Calculated properties

Task: estimate the PET-OMAD-S (machine-learned potential) result for SeSn2Te in R-3m.
Answer: atomic volume 28.6 A^3/atom